Calculated properties

Dy-substituted AlN in the rocksalt structure (Dy cation-site fraction 4.17%), cell and ions relaxed to zero stress, single Al46Dy2N48 SQS cell
functional: DFT-LDA
remark: not checked against measurements
cell parameter a: 4.062 Å

AuCu3-type lanthanum tristannide
functional: r2SCAN meta-GGA
remark: the lattice has imaginary phonons at 295 K in one or more functionals
unit-cell edge length a: 4.8009 Å
measured: a = 4.77 Å (L1_2)

Y/Ta co-substituted Pca2₁ ZrO2 (Y on 6.25% of cation sites, Ta on 6.25% of cation sites), (001) film, equibiaxial strain 0%, one SQS realization, cell contents Zr28Y2Ta2O64
functional: DFT (PBEsol)
remark: not checked against measurements
cell parameter a: 5.260 Å
cell parameter b: 5.059 Å
unit-cell parameter c: 5.079 Å

wurtzite-structure Al0.75Sc0.25N containing 4.17 at.% magnesium and 4.17 at.% zirconium relative to total cations, cell and ions relaxed to zero stress, single Al32Sc12Zr2Mg2N48 SQS cell
functional: r2SCAN meta-GGA
remark: not checked against measurements
cell parameter a: 3.259 Å
unit-cell parameter c: 5.022 Å

Hf2Au in I4/mmm
functional: DFT (PBEsol)
unit-cell edge length a: 3.210 Å
c-axis length: 11.551 Å
measured: a = 3.231, c = 11.606 Å (C11b)

wurtzite Al0.75Sc0.25N with Ga on 33.3% of the cation sites, stress-free, one quasi-random Al20Ga16Sc12N48 cell
functional: r2SCAN meta-GGA
cell parameter a: 3.242 Å
unit-cell parameter c: 5.110 Å

Y,Ti-codoped polar orthorhombic (Pca2_1) Hf0.5Zr0.5O2 with Y on 12.5% and Ti on 6.25% of the cation sites and compensating vacancies on 3.12% of the O sites, cell and ions relaxed to zero stress, single Hf13Zr13Y4Ti2O62 SQS cell
functional: DFT (PBEsol)
remark: not checked against measurements
cell parameter a: 5.204 Å
cell parameter b: 5.081 Å
unit-cell parameter c: 5.088 Å

layered hexagonal GaN doped with 16.7 cat% Y, held flat, εxx = εyy = -1% referred to the wurtzite phase's (0001) plane, one SQS realization, Ga40Y8N48
functional: DFT-LDA
remark: not checked against measurements
cell parameter a: 3.225 Å
unit-cell parameter c: 5.235 Å

Sc/Ta co-substituted Pca2₁ ZrO2 (Sc on 12.5% of cation sites, Ta on 12.5% of cation sites), cell and ions relaxed to zero stress, single Zr24Sc4Ta4O64 SQS cell
functional: r²SCAN+rVV10
remark: not checked against measurements
cell parameter a: 5.245 Å
cell parameter b: 5.027 Å
unit-cell parameter c: 5.056 Å

perovskite SrTiO3 with 1 Ce for Ti in 4 formula units, stress-free, space group P1, pseudocubic axes a ≤ b ≤ c
functional: DFT-LDA
remark: not checked against measurements
lattice parameter along the a axis: 3.927 Å
unit-cell edge length b: 3.927 Å
c-axis length: 4.055 Å
V/f.u.: 62.53 Å3
average cation–anion–cation bond angle between linked octahedra: 159.9 degrees
largest absolute difference between a cell angle and 90°: 0.3 degrees

lutetium-doped wurtzite Ga0.75Sc0.25N (4.17% of cation sites), cell and ions relaxed to zero stress, single Ga34Sc12Lu2N48 SQS cell
functional: DFT-LDA
remark: not checked against measurements
cell parameter a: 3.262 Å
unit-cell parameter c: 5.153 Å

anatase TiO2 with 1 Si for Ti in 8 formula units, (101) film at 0% biaxial strain, space group P-42m, the ideal anatase cell's axes
functional: DFT (PBEsol)
remark: not checked against measurements
lattice parameter along the a axis: 3.728 Å
unit-cell edge length b: 3.728 Å
c-axis length: 9.486 Å
V/f.u.: 32.97 Å3

r-TiO2 (rutile phase), (100) film at 0% biaxial strain, space group P42/mnm, the ideal rutile cell's axes
functional: DFT-LDA
remark: not checked against measurements
lattice parameter along the a axis: 4.551 Å
unit-cell edge length b: 4.552 Å
c-axis length: 2.919 Å
V/f.u.: 30.24 Å3

scandium-doped wurtzite AlN (25% of cation sites), (0001) film, equibiaxial strain -3%, one SQS realization, cell contents Al36Sc12N48
functional: DFT-LDA
remark: not checked against measurements
cell parameter a: 3.107 Å
unit-cell parameter c: 5.098 Å

polar orthorhombic (Pca21) Hf0.5Zr0.5O2 with Co on 6.25% of the cation sites and compensating vacancies on 3.12% of the O sites, stress-free, one quasi-random Hf15Zr15Co2O62 cell
functional: r2SCAN meta-GGA
remark: not checked against measurements
cell parameter a: 5.240 Å
cell parameter b: 5.053 Å
unit-cell parameter c: 5.091 Å

Pca2₁ ZrO2 with 3.12% Sr on cation sites, compensated by vacancies on 1.56% of O sites, (111) film, equibiaxial strain -1%, one SQS realization, cell contents Zr31SrO63
functional: DFT-LDA
remark: not checked against measurements
cell parameter a: 5.201 Å
cell parameter b: 5.004 Å
unit-cell parameter c: 5.036 Å

rock salt AlN with Gd on 16.7% of the cation sites, stress-free, one quasi-random Al40Gd8N48 cell
functional: DFT (PBEsol)
remark: not checked against measurements
cell parameter a: 4.261 Å

polar orthorhombic (Pca21) Hf0.5Zr0.5O2 with Sr on 9.38% of the cation sites and compensating vacancies on 4.69% of the O sites, stress-free, one quasi-random Zr15Hf14Sr3O61 cell
functional: HSE06 hybrid DFT
remark: not checked against measurements
cell parameter a: 5.279 Å
cell parameter b: 5.100 Å
unit-cell parameter c: 5.154 Å

wurtzite-structure AlN containing 16.7 at.% zinc and 16.7 at.% titanium relative to total cations, cell and ions relaxed to zero stress, single Al32Zn8Ti8N48 SQS cell
functional: DFT (PBEsol)
remark: not checked against measurements
cell parameter a: 3.168 Å
unit-cell parameter c: 5.030 Å

anatase TiO2 with 2 La for Ti and 1 Mo for Ti in 8 formula units, lowest arrangement found, stress-free, space group P1, the ideal anatase cell's axes a ≤ b
functional: r²SCAN+rVV10
remark: not checked against measurements; the anatase cell is probably only metastable; the anatase cell is partly reconstructed
lattice parameter along the a axis: 3.793 Å
unit-cell edge length b: 3.911 Å
c-axis length: 10.855 Å
V/f.u.: 39.53 Å3
largest absolute difference between a cell angle and 90°: 10.1 degrees

Y,Ce-codoped polar orthorhombic (Pca2_1) HfO2 with Y on 12.5% and Ce on 6.25% of the cation sites and compensating vacancies on 3.12% of the O sites, cell and ions relaxed to zero stress, single Hf26Y4Ce2O62 SQS cell
functional: DFT-LDA
remark: the polar phase is strongly distorted
cell parameter a: 5.170 Å
cell parameter b: 5.065 Å
unit-cell parameter c: 5.072 Å

Hf-doped wurtzite Al0.75Sc0.25N with Hf on 6.25% of cation sites and charge-compensating vacancies on 2.08% of cation sites, (0001) film, equibiaxial strain -1%, one SQS realization, cell contents Al32Sc12Hf3N48
functional: DFT (PBEsol)
remark: not checked against measurements
cell parameter a: 3.249 Å
unit-cell parameter c: 4.965 Å

LiPtIn2 in Fm-3m
functional: RPBE
unit-cell edge length a: 6.688 Å

layered hexagonal (held flat) Al0.67Sc0.33N with Ca on 4.17% of the cation sites and O on 4.17% of the anion sites, stress-free, one quasi-random Al30Sc16Ca2N46O2 cell
functional: DFT-LDA
remark: not checked against measurements
cell parameter a: 3.425 Å
unit-cell parameter c: 4.281 Å